{"compound": "Y2AsO", "space_group": "Pmmn", "method": "r2SCAN+rVV10", "formation energy [eV per atom]": -2.5}
{"compound": "CaCo2O4", "space_group": "I41/a", "method": "r2SCAN+U", "formation energy [eV per atom]": -1.8}
{"compound": "WC-type CrC", "method": "r2SCAN", "formation energy [eV per atom]": 0.1}
{"compound": "Fe31Pd32Sb", "space_group": "I4/mmm", "method": "r2SCAN", "formation energy [eV per atom]": -0.1}
{"compound": "YCu2Sb2", "space_group": "P4/nmm", "method": "r2SCAN", "formation energy [eV per atom]": -0.4}
{"compound": "Y6FeSb2", "space_group": "P-62m", "method": "r2SCAN", "formation energy [eV per atom]": -0.6}
{"compound": "Mg8Hg7ZnSi16As32", "space_group": "I-4", "method": "r2SCANh", "formation energy [eV per atom]": -0.3}
{"compound": "Zr2CuSb3", "space_group": "P-4m2", "method": "r2SCAN+rVV10", "formation energy [eV per atom]": -0.5}
{"compound": "HfTiCu", "space_group": "P4/nmm", "method": "r2SCAN", "formation energy [eV per atom]": -0.1}
{"compound": "MgZn26S27", "space_group": "F-43m", "method": "r2SCANh", "formation energy [eV per atom]": -1.0}
{"compound": "LaGeSbO6", "space_group": "P312", "method": "HSE06", "formation energy [eV per atom]": -2.2}
{"compound": "CaPd6Bi", "space_group": "P4/mmm", "method": "r2SCAN", "formation energy [eV per atom]": -0.4}
{"compound": "Nb3Te2", "space_group": "C2/m", "method": "r2SCAN+rVV10", "formation energy [eV per atom]": -0.3}
{"compound": "KAg2AsO4", "space_group": "I-42m", "method": "r2SCAN+rVV10", "formation energy [eV per atom]": -1.2}
{"compound": "Ba2ZrO3", "space_group": "Immm", "method": "r2SCAN", "formation energy [eV per atom]": -2.9}
{"compound": "Sc4Ti3O12", "space_group": "P-1", "method": "HSEsol", "formation energy [eV per atom]": -3.6}
{"compound": "LaGe", "space_group": "Pnma", "method": "r2SCAN+rVV10", "formation energy [eV per atom]": -0.9}
{"compound": "Ta5W", "space_group": "C2/m", "method": "r2SCAN+rVV10", "formation energy [eV per atom]": 0.0}
{"compound": "Nd3Se2I5", "space_group": "Pnma", "method": "r2SCAN+rVV10", "formation energy [eV per atom]": -1.8}
{"compound": "Sb3O4F", "space_group": "P2/c", "method": "r2SCAN+rVV10", "formation energy [eV per atom]": -1.6}
{"compound": "TaO2Br", "space_group": "Cmcm", "method": "HSE06", "formation energy [eV per atom]": -2.4}
{"compound": "Nb6Mo5Ru", "space_group": "Immm", "method": "r2SCAN", "formation energy [eV per atom]": -0.2}
{"compound": "SnAsTe3", "space_group": "R3m", "method": "r2SCAN", "formation energy [eV per atom]": -0.1}
{"compound": "Rb2TiTeO6", "space_group": "R3", "method": "r2SCAN", "formation energy [eV per atom]": -2.1}